We ran transition-state theory on r2SCAN+rVV10 on a lone silver adatom on the graphene surface (remark: this method missed its lab check on barriers; the prefactor is assumed, and may be tenfold off; only a scale, as the barrier is under 3 kT) and found that its per-path rate constant for hopping in the lowest-barrier direction at 25 °C is 5.7e+12 s⁻¹, its per-path rate constant for hopping in the lowest-barrier direction at 100 °C is 7.3e+12 s⁻¹, its per-path rate constant for hopping in the lowest-barrier direction at 250 °C is 1e+13 s⁻¹ and its per-path rate constant for hopping in the lowest-barrier direction at 400 °C is 1.4e+13 s⁻¹.
We ran transition-state theory on RPBE with r2SCAN+rVV10's prefactor on Al/Al(1 ML)/Ru(0001) with the overlayer pseudomorphic, single adatom (remark: not checked against measurements; the added element's arrangement is assumed) and found that its per-path rate constant for hopping in the lowest-barrier direction at 25 °C is 2.4e+09 s⁻¹, its per-path rate constant for hopping in the lowest-barrier direction at 100 °C is 1.2e+10 s⁻¹, its per-path rate constant for hopping in the lowest-barrier direction at 250 °C is 7.4e+10 s⁻¹ and its per-path rate constant for hopping in the lowest-barrier direction at 400 °C is 2e+11 s⁻¹.
We ran transition-state theory on PBEsol on a chlorine adatom on titanium (0001) (remark: the same calculation in r2SCAN+rVV10 missed its lab check on barriers; the program warned about an electronic state; only a scale, as the barrier is under 3 kT) and found that its per-path rate constant for hopping in the lowest-barrier direction at 250 °C is 2.7e+11 s⁻¹ and its per-path rate constant for hopping in the lowest-barrier direction at 400 °C is 4.7e+11 s⁻¹.
We ran transition-state theory on RPBE with r2SCAN+rVV10's prefactor on Mo/Cu(100) (single adatom, 3% biaxial compression) (remark: not checked against measurements) and found that its per-path rate constant for hopping in the lowest-barrier direction at 25 °C is 570000 s⁻¹, its per-path rate constant for hopping in the lowest-barrier direction at 100 °C is 1.2e+07 s⁻¹, its per-path rate constant for hopping in the lowest-barrier direction at 250 °C is 4.1e+08 s⁻¹ and its per-path rate constant for hopping in the lowest-barrier direction at 400 °C is 2.8e+09 s⁻¹.
When a single Ru atom adsorbed on a pseudomorphic Nb bilayer on Mo(110) is calculated with transition-state theory on PBEsol with r2SCAN+rVV10's prefactor (remark: not checked against measurements; the added element's arrangement is assumed), the per-path rate constant for hopping in the lowest-barrier direction at 25 °C is 45000 s⁻¹, the per-path rate constant for hopping in the lowest-barrier direction at 100 °C is 1.5e+06 s⁻¹, the per-path rate constant for hopping in the lowest-barrier direction at 250 °C is 7.6e+07 s⁻¹ and the per-path rate constant for hopping in the lowest-barrier direction at 400 °C is 6.8e+08 s⁻¹.
We ran transition-state theory on RPBE on an isolated Cu adatom on Co(0001) whose top layer contains Zn at a fraction of 1/4 (remark: not checked against measurements; the added element's arrangement is assumed) and found that its per-path rate constant for hopping in the lowest-barrier direction at 25 °C is 2e+06 s⁻¹, its per-path rate constant for hopping in the lowest-barrier direction at 100 °C is 3.1e+07 s⁻¹, its per-path rate constant for hopping in the lowest-barrier direction at 250 °C is 7.3e+08 s⁻¹ and its per-path rate constant for hopping in the lowest-barrier direction at 400 °C is 4.2e+09 s⁻¹.
We ran transition-state theory on PBEsol on an isolated Ru adatom on Ta(110) whose top layer contains Ni at a fraction of 1/4 (remark: not checked against measurements; the added element's arrangement is assumed) and found that its per-path rate constant for hopping in the lowest-barrier direction at 25 °C is 7.5e-08 s⁻¹, its per-path rate constant for hopping in the lowest-barrier direction at 100 °C is 0.00065 s⁻¹, its per-path rate constant for hopping in the lowest-barrier direction at 250 °C is 20 s⁻¹ and its per-path rate constant for hopping in the lowest-barrier direction at 400 °C is 6300 s⁻¹.
We ran transition-state theory on r2SCAN+rVV10 on a titanium adatom on tungsten (110) (remark: this method missed its lab check on barriers) and found that its per-path rate constant for hopping in the lowest-barrier direction at 25 °C is 15000 s⁻¹, its per-path rate constant for hopping in the lowest-barrier direction at 100 °C is 690000 s⁻¹, its per-path rate constant for hopping in the lowest-barrier direction at 250 °C is 5.5e+07 s⁻¹ and its per-path rate constant for hopping in the lowest-barrier direction at 400 °C is 6.3e+08 s⁻¹.
We ran transition-state theory on r2SCAN+rVV10 on a copper adatom on silver (111) (remark: this method missed its lab check on barriers) and found that its per-path rate constant for hopping in the lowest-barrier direction at 25 °C is 8.5e+10 s⁻¹.
When a lone molybdenum atom on iridium (111) carrying 25% of a monolayer of iodine is calculated with transition-state theory on r2SCAN+rVV10 (remark: not checked against measurements; the adatom is metastable, as it's lower once it enters or rearranges the surface; the slab's magnetism may be an artefact; the added element's arrangement is assumed; the prefactor is assumed, and may be tenfold off), the per-path rate constant for hopping in the lowest-barrier direction at 25 °C is 380 s⁻¹, the per-path rate constant for hopping in the lowest-barrier direction at 100 °C is 54000 s⁻¹, the per-path rate constant for hopping in the lowest-barrier direction at 250 °C is 1.7e+07 s⁻¹ and the per-path rate constant for hopping in the lowest-barrier direction at 400 °C is 4.2e+08 s⁻¹.
When a single Ru adatom on Au(111) is calculated with transition-state theory on r2SCAN+rVV10 (remark: this method missed its lab check on barriers; only a scale, as the barrier is under 3 kT), the per-path rate constant for hopping in the lowest-barrier direction at 100 °C is 1.7e+11 s⁻¹, the per-path rate constant for hopping in the lowest-barrier direction at 250 °C is 3.6e+11 s⁻¹ and the per-path rate constant for hopping in the lowest-barrier direction at 400 °C is 5.5e+11 s⁻¹.
We ran transition-state theory on rev-vdW-DF2 with r2SCAN+rVV10's prefactor on a single platinum adatom on the hydrogen-terminated (111) surface of silicon (one hydrogen atom per top-layer atom) (remark: the same calculation in r2SCAN+rVV10 missed its lab check on barriers; it lies within the top layers, so is no ordinary adatom) and found that its per-path rate constant for hopping in the lowest-barrier direction at 25 °C is 23 s⁻¹, its per-path rate constant for hopping in the lowest-barrier direction at 100 °C is 3400 s⁻¹, its per-path rate constant for hopping in the lowest-barrier direction at 250 °C is 1.1e+06 s⁻¹ and its per-path rate constant for hopping in the lowest-barrier direction at 400 °C is 2.5e+07 s⁻¹.
We ran transition-state theory on PBEsol with r2SCAN+rVV10's prefactor on a single Mo adatom on Pt(100) (remark: the same calculation in r2SCAN+rVV10 missed its lab check on barriers; the adatom is metastable, as it's lower once it enters or rearranges the surface) and found that its per-path rate constant for hopping in the lowest-barrier direction at 25 °C is 6.3e-19 s⁻¹, its per-path rate constant for hopping in the lowest-barrier direction at 100 °C is 1e-12 s⁻¹, its per-path rate constant for hopping in the lowest-barrier direction at 250 °C is 1.2e-05 s⁻¹ and its per-path rate constant for hopping in the lowest-barrier direction at 400 °C is 0.11 s⁻¹.
When one manganese atom adsorbed on a 1T-phase HfS$_{2}$ monolayer is calculated with transition-state theory on r2SCAN+rVV10 (remark: this method missed its lab check on barriers; may depend on the cell and k-mesh), the per-path rate constant for hopping in the lowest-barrier direction at 25 °C is 190 s⁻¹, the per-path rate constant for hopping in the lowest-barrier direction at 100 °C is 23000 s⁻¹, the per-path rate constant for hopping in the lowest-barrier direction at 250 °C is 5.3e+06 s⁻¹ and the per-path rate constant for hopping in the lowest-barrier direction at 400 °C is 1.1e+08 s⁻¹.
When a single Al adatom on Al(110) is calculated with transition-state theory on r2SCAN+rVV10 (remark: this method missed its lab check on barriers), the per-path rate constant for hopping in the lowest-barrier direction at 25 °C is 190 s⁻¹, the per-path rate constant for hopping in the lowest-barrier direction at 100 °C is 23000 s⁻¹, the per-path rate constant for hopping in the lowest-barrier direction at 250 °C is 5.5e+06 s⁻¹ and the per-path rate constant for hopping in the lowest-barrier direction at 400 °C is 1.1e+08 s⁻¹.
We ran transition-state theory on rev-vdW-DF2 with r2SCAN+rVV10's prefactor on a single Rh adatom on bare GaAs(110) (remark: the same calculation in r2SCAN+rVV10 missed its lab check on barriers; it lies within the top layers, so is no ordinary adatom) and found that its per-path rate constant for hopping in the lowest-barrier direction at 25 °C is 0.0053 s⁻¹, its per-path rate constant for hopping in the lowest-barrier direction at 100 °C is 4.5 s⁻¹, its per-path rate constant for hopping in the lowest-barrier direction at 250 °C is 10000 s⁻¹ and its per-path rate constant for hopping in the lowest-barrier direction at 400 °C is 710000 s⁻¹.
We ran transition-state theory on RPBE with PBEsol's prefactor on a single Cu adatom on one layer of pseudomorphic Cu on Rh(111) (remark: not checked against measurements; the added element's arrangement is assumed; only a scale, as the barrier is under 3 kT) and found that its per-path rate constant for hopping in the lowest-barrier direction at 25 °C is 1.2e+11 s⁻¹, its per-path rate constant for hopping in the lowest-barrier direction at 100 °C is 2.1e+11 s⁻¹, its per-path rate constant for hopping in the lowest-barrier direction at 250 °C is 4.2e+11 s⁻¹ and its per-path rate constant for hopping in the lowest-barrier direction at 400 °C is 6.1e+11 s⁻¹.
We ran transition-state theory on RPBE with r2SCAN+rVV10's prefactor on a single W adatom on clean NiSi(010) (Pnma setting with b as the shortest axis) (remark: the same calculation in r2SCAN+rVV10 missed its lab check on barriers; the thin slab distorts; the surface is metastable, as it has a lower form) and found that its per-path rate constant for hopping in the lowest-barrier direction at 25 °C is 8.8e-28 s⁻¹, its per-path rate constant for hopping in the lowest-barrier direction at 100 °C is 8.9e-20 s⁻¹, its per-path rate constant for hopping in the lowest-barrier direction at 250 °C is 1.2e-10 s⁻¹ and its per-path rate constant for hopping in the lowest-barrier direction at 400 °C is 1.4e-05 s⁻¹.
We ran transition-state theory on HSE06//r2SCAN+rVV10 with r2SCAN+rVV10's prefactor on a single Ag adatom on bare AlN(10-10) (remark: the same calculation in r2SCAN+rVV10 missed its lab check on barriers) and found that its per-path rate constant for hopping in the lowest-barrier direction at 25 °C is 2.4e+07 s⁻¹, its per-path rate constant for hopping in the lowest-barrier direction at 100 °C is 2.3e+08 s⁻¹, its per-path rate constant for hopping in the lowest-barrier direction at 250 °C is 3.1e+09 s⁻¹ and its per-path rate constant for hopping in the lowest-barrier direction at 400 °C is 1.3e+10 s⁻¹.
When a Rh monomer on the bare WC(0001) surface with W termination is calculated with transition-state theory on r2SCAN+rVV10 (remark: this method missed its lab check on barriers), the per-path rate constant for hopping in the lowest-barrier direction at 25 °C is 26 s⁻¹, the per-path rate constant for hopping in the lowest-barrier direction at 100 °C is 4700 s⁻¹, the per-path rate constant for hopping in the lowest-barrier direction at 250 °C is 1.8e+06 s⁻¹ and the per-path rate constant for hopping in the lowest-barrier direction at 400 °C is 4.8e+07 s⁻¹.
We ran transition-state theory on PBEsol on a single Mo adatom on Hf(0001) (remark: the same calculation in r2SCAN+rVV10 missed its lab check on barriers; functionals disagree on its spin) and found that its per-path rate constant for hopping in the lowest-barrier direction at 25 °C is 2.9e+07 s⁻¹, its per-path rate constant for hopping in the lowest-barrier direction at 100 °C is 2.8e+08 s⁻¹, its per-path rate constant for hopping in the lowest-barrier direction at 250 °C is 3.6e+09 s⁻¹ and its per-path rate constant for hopping in the lowest-barrier direction at 400 °C is 1.5e+10 s⁻¹.
We ran transition-state theory on r2SCAN+rVV10 with rev-vdW-DF2's prefactor on an adsorbed Ag monomer on the clean (001) surface of beta-Mo$_{2}$N (remark: this method missed its lab check on barriers; the slab's magnetism may be an artefact) and found that its per-path rate constant for hopping in the lowest-barrier direction at 25 °C is 0.30 s⁻¹, its per-path rate constant for hopping in the lowest-barrier direction at 100 °C is 140 s⁻¹, its per-path rate constant for hopping in the lowest-barrier direction at 250 °C is 150000 s⁻¹ and its per-path rate constant for hopping in the lowest-barrier direction at 400 °C is 7.6e+06 s⁻¹.
When a single aluminum atom on the TiN(111) surface capped by a full NH monolayer at the lattice sites of the next nitrogen layer is calculated with transition-state theory on r2SCAN+rVV10 (remark: this method missed its lab check on barriers; an idealized termination), the per-path rate constant for hopping in the lowest-barrier direction at 25 °C is 3.1 s⁻¹, the per-path rate constant for hopping in the lowest-barrier direction at 100 °C is 930 s⁻¹, the per-path rate constant for hopping in the lowest-barrier direction at 250 °C is 620000 s⁻¹ and the per-path rate constant for hopping in the lowest-barrier direction at 400 °C is 2.3e+07 s⁻¹.